Computed values

With PBEsol, we obtain for a neutral Ca-on-Pt antisite defect (4-fold site) in Pt$_{3}$RhCa$_{2}$Si$_{4}$ (space group P$\bar{4}$m2) (40-atom host supercell) a density of electronic states g(E) within roughly 0.4 eV on either side of the Fermi level of 0.426 states/eV per atom.
Calculations on a neutral vacancy on the N sublattice in Sc$_{6}$Mg$_{2}$N (space group Fm$\bar{3}$m) (36-atom host supercell) with r2SCAN+D3(BJ)-ATM yield a density of electronic states g(E) within roughly 0.4 eV on either side of the Fermi level of 1.080 states/eV per atom.
With HSE06, we obtain for Fe$_{13}$Ge$_{3}$ (space group Pm$\bar{3}$m) a density of electronic states g(E) within roughly 0.4 eV on either side of the Fermi level of 0.338 states/eV per atom, an electron spin polarization in an energy window around E$_{F}$ of -31.35 % and a largest local magnetic moment (spin contribution) of 3.116 μ_B.
With HSE06, we obtain for Mn on the Ru site in Al$_{4}$NiCo$_{2}$Ru (space group P4/mmm) (1 out of 4) (remark: doubtful: the cells may be in different spin or electronic states, so their differences needn't come from the stated change) a density of electronic states g(E) within roughly 0.4 eV on either side of the Fermi level of 0.231 states/eV per atom.
Calculations on Ni on the Cu site (site 1 of 2) in Cu$_{4}$Pt$_{3}$ (space group R3) (1 out of 16) with SOGGA yield a density of electronic states g(E) within roughly 0.4 eV on either side of the Fermi level of 0.780 states/eV per atom.
Calculations on GaMo$_{2}$C (space group R3m) with PBEsol yield a density of electronic states g(E) within roughly 0.4 eV on either side of the Fermi level of 0.558 states/eV per atom.
Calculations on Ti on the Nb site in Sn$_{5}$Nb (space group Pmma) (1 out of 4) with r2SCAN+SOC yield a density of electronic states g(E) within roughly 0.4 eV on either side of the Fermi level of 0.442 states/eV per atom.
With optB88-vdW, we obtain for LaCu4Ga6 (space group P-6m2) a density of electronic states g(E) within roughly 0.4 eV on either side of the Fermi level of 0.324 states/eV per atom.
With SOGGA, we obtain for GaRu$_{4}$ (space group I4/m) a density of electronic states g(E) within roughly 0.4 eV on either side of the Fermi level of 1.155 states/eV per atom.
With rVV10, we obtain for I on the Se site (site 6 of 8) in Sn$_{2}$VTiSe$_{8}$ (space group P1) (1 out of 16) a density of electronic states g(E) within roughly 0.4 eV on either side of the Fermi level of 0.478 states/eV per atom, an electron spin polarization in an energy window around E$_{F}$ of 25.97 %, a total spin moment per cell of 2.126 μ_B and a largest local magnetic moment (spin contribution) of 1.176 μ_B.
Calculations on Mo$_{3}$Ta (space group Immm) with r2SCAN+SOC yield a density of electronic states g(E) within roughly 0.4 eV on either side of the Fermi level of 0.479 states/eV per atom.
With LDA, we obtain for CoNiAl6 (space group P-6m2) a density of electronic states g(E) within roughly 0.4 eV on either side of the Fermi level of 0.351 states/eV per atom.